{"formula": "Si on C's site near the interface of SiO2 on the polar faces of 4H-SiC", "case": "1.1 Å into the 4H-SiC from interface 1, the Si face, (0001), of 4H-SiC against SiO2, at a site bonded to 4 Si", "xc": "HISS", "remark": "one site in one model; shallow levels aren't counted", "trap charge state in equilibrium with EF at Ev of 4H-SiC [e]": 2, "thermodynamically stable charge state with the Fermi level at the 4H-SiC CBM [e]": 0.00}